Calculated properties

Co (#194), freestanding (10-10) thin film (t = 0.64 nm), 6 atomic layers, both surfaces Co-terminated and cleaved 0.71 Å above the next layer, T = 300 K, transport along [1-210] / RPBE on rescaled PBEsol geometries (remark: not checked against measurements) / G_ball/W (ΔEF = -0.2 eV) 11.1 G₀/nm / G_ball/W (ΔEF = -0.1 eV) 10.5 G₀/nm / G_ball/W (ΔEF = +0.1 eV) 10.0 G₀/nm / G_ball/W (ΔEF = +0.2 eV) 11.4 G₀/nm
Rh (#225), freestanding (111) thin film (t = 0.66 nm), slab of 3 atomic layers, ordered F adlayer (8 atoms/nm²) on the top surface, 300 K, transport along [10-1] / PBEsol on rescaled r²SCAN geometries (remark: not checked against measurements) / G_ball/W 13.5 G₀/nm / area-specific ballistic conductance G_bal/A 1.60 ×10¹⁵ S/m² / ballistic conductance per area normalized to the bulk value 0.687 / relative conductivity σ/σ_bulk (constant-τ approximation, same τ for both) 0.470 / ballistic conductance normalised by that of the bare film for the same transport direction 0.755
Al2Cu (#140), freestanding (101) thin film (t = 0.37 nm), [010] transport at 300 K, 6 atomic layers, two Al-terminated surfaces with an as-cut outer Al–Cu interlayer distance of 0.34 Å / PBEsol on rescaled r²SCAN geometries (remark: not checked against measurements) / G_ball/W (ΔEF = -0.2 eV) 5.01 G₀/nm / G_ball/W (ΔEF = -0.1 eV) 4.62 G₀/nm / G_ball/W (ΔEF = +0.1 eV) 4.39 G₀/nm / G_ball/W (ΔEF = +0.2 eV) 4.07 G₀/nm
AlRu (#221), freestanding (110) thin film (t = 2.95 nm), slab of 14 atomic layers, ordered F adlayer (7.9 atoms/nm²) on the top surface, 300 K, transport along [1-10] / PBEsol on rescaled r²SCAN geometries (remark: not checked against measurements; functionals differ widely on its moments) / G_ball/W 31.8 G₀/nm / area-specific ballistic conductance G_bal/A 0.836 ×10¹⁵ S/m² / ballistic conductance per area normalized to the bulk value 0.610 / relative conductivity σ/σ_bulk (constant-τ approximation, same τ for both) 0.473 / ballistic conductance normalised by that of the bare film for the same transport direction 0.899
Ir (#225), freestanding (111) thin film (t = 1.78 nm), slab of 8 atomic layers, ordered F adlayer (7.8 atoms/nm²) on the top surface, 300 K, transport along [10-1] / PBEsol on rescaled r²SCAN geometries (remark: not checked against measurements) / G_ball/W 32.3 G₀/nm / area-specific ballistic conductance G_bal/A 1.42 ×10¹⁵ S/m² / ballistic conductance per area normalized to the bulk value 0.692 / relative conductivity σ/σ_bulk (constant-τ approximation, same τ for both) 0.512 / ballistic conductance normalised by that of the bare film for the same transport direction 0.815
NiSi (Pnma), free-standing 0.67 nm thick (010) film, 4 atomic layers, with 3.5 F atoms/nm² adsorbed in an ordered layer on the top face, 300 K, current along [100] / RPBE on rescaled r²SCAN geometries (remark: not checked against measurements) / G_ball/W (ΔEF = -0.2 eV) 3.68 G₀/nm / G_ball/W (ΔEF = -0.1 eV) 3.85 G₀/nm / G_ball/W (ΔEF = +0.1 eV) 5.08 G₀/nm / G_ball/W (ΔEF = +0.2 eV) 5.07 G₀/nm
AlPt (#198), freestanding (100) thin film (t = 1.46 nm), 12 atomic layers, both surfaces Al/Pt-terminated and cut 0.92 Å above the next Al/Pt plane, T = 300 K, transport along the lower-conductivity in-plane <100> direction / r2SCAN meta-GGA (remark: not checked against measurements) / G_ball/W (ΔEF = -0.2 eV) 4.61 G₀/nm / G_ball/W (ΔEF = -0.1 eV) 5.03 G₀/nm / G_ball/W (ΔEF = +0.1 eV) 4.90 G₀/nm / G_ball/W (ΔEF = +0.2 eV) 5.86 G₀/nm
Mo (Im-3m), free-standing 2.9 nm thick (110) film, 13 atomic layers, with 7.1 H atoms/nm² adsorbed in an ordered layer on the top face, 300 K, current along [001] / PBEsol on rescaled r²SCAN geometries (remark: not checked against measurements) / G_ball/W (ΔEF = -0.2 eV) 41.1 G₀/nm / G_ball/W (ΔEF = -0.1 eV) 42.1 G₀/nm / G_ball/W (ΔEF = +0.1 eV) 44.6 G₀/nm / G_ball/W (ΔEF = +0.2 eV) 48.6 G₀/nm
ScAl3 (#221), freestanding (110) thin film (t = 0.72 nm), conduction along [1-10] at 300 K, ordered array of 4.2 oxygen adatoms per nm² on the upper face of 5 atomic layers ending in aluminum on both sides / RPBE on rescaled r²SCAN geometries (remark: not checked against measurements) / G_ball/W (ΔEF = -0.2 eV) 3.23 G₀/nm / G_ball/W (ΔEF = -0.1 eV) 2.80 G₀/nm / G_ball/W (ΔEF = +0.1 eV) 2.89 G₀/nm / G_ball/W (ΔEF = +0.2 eV) 3.12 G₀/nm
W (Im-3m), free-standing 4.04 nm thick (110) film, 18 atomic layers, 300 K, current along [1-1-1] / RPBE on rescaled r²SCAN geometries (remark: not checked against measurements) / G_ball/W 47.4 G₀/nm / area-specific ballistic conductance G_bal/A 0.903 ×10¹⁵ S/m² / ballistic conductance per area normalized to the bulk value 1.05 / relative conductivity σ/σ_bulk (constant-τ approximation, same τ for both) 0.926
CoSi2 (Fm-3m), free-standing 0.75 nm thick (110) film, 4 atomic layers, with 5 O atoms/nm² adsorbed in an ordered layer on the top face, 300 K, current along [1-10] / RPBE on rescaled r²SCAN geometries (remark: not checked against measurements) / G_ball/W (ΔEF = -0.2 eV) 6.56 G₀/nm / G_ball/W (ΔEF = -0.1 eV) 6.18 G₀/nm / G_ball/W (ΔEF = +0.1 eV) 6.29 G₀/nm / G_ball/W (ΔEF = +0.2 eV) 6.33 G₀/nm
MoP (#187), freestanding (11-20) thin film (t = 0.49 nm), 3 ML, T = 300 K, I ∥ [1-100] / RPBE on rescaled r²SCAN geometries (remark: not checked against measurements) / G_ball/W 2.27 G₀/nm / area-specific ballistic conductance G_bal/A 0.360 ×10¹⁵ S/m² / ballistic conductance per area normalized to the bulk value 0.602 / relative conductivity σ/σ_bulk (constant-τ approximation, same τ for both) 0.348